Simulation summary

Crystal, Space group, Case, Method, Remark, Result
tetragonal CaCu9Cd2, P4/mbm, geometry optimized at the r²SCAN level, LAK + Boltzmann transport with a constant relaxation time, the same calculation in r2SCAN missed its lab check on Hall coefficients for a constant mean free path, "low-field ordinary Hall constant at 295 K for a field applied along the a direction (positive if hole-like) -1.33 ×10⁻¹⁰ m³/C; ordinary part of the weak-field Hall coefficient at 295 K for H//c (RH < 0 if electron-like) -2.23 ×10⁻¹⁰ m³/C; low-field ordinary Hall constant at 295 K, averaged over field directions (positive if hole-like) -1.63 ×10⁻¹⁰ m³/C"
orthorhombic CaCuSn, Imm2, "r2SCAN-relaxed structure, a < c < b", r2SCAN + spin-orbit coupling + Boltzmann transport with a constant relaxation time, the same calculation in r2SCAN missed its lab check on Hall coefficients for a constant mean free path; so anisotropic that a polycrystal's value can lie far from the mean, "low-field ordinary Hall constant at 295 K for a field applied along the a direction (positive if hole-like) 3.76 ×10⁻¹⁰ m³/C; ordinary low-field Hall coefficient RH for B ∥ b at 295 K (negative for electrons) 13.2 ×10⁻¹⁰ m³/C; ordinary part of the weak-field Hall coefficient at 295 K for H//c (RH < 0 if electron-like) 5.28 ×10⁻¹⁰ m³/C; low-field ordinary Hall constant at 295 K, averaged over field directions (positive if hole-like) 7.40 ×10⁻¹⁰ m³/C"
orthorhombic YPtGe2, Immm, "relaxed using the r2SCAN functional, a the shortest axis and c the longest", r2SCAN + Boltzmann transport with a constant relaxation time, this method missed its lab check on Hall coefficients for a constant mean free path; so anisotropic that a polycrystal's value can lie far from the mean, "low-field ordinary Hall constant at 295 K for a field applied along the a direction (positive if hole-like) 8.61 ×10⁻¹⁰ m³/C; ordinary low-field Hall coefficient RH for B ∥ b at 295 K (negative for electrons) 3.30 ×10⁻¹⁰ m³/C; ordinary part of the weak-field Hall coefficient at 295 K for H//c (RH < 0 if electron-like) 7.65 ×10⁻¹⁰ m³/C; low-field ordinary Hall constant at 295 K, averaged over field directions (positive if hole-like) 6.52 ×10⁻¹⁰ m³/C"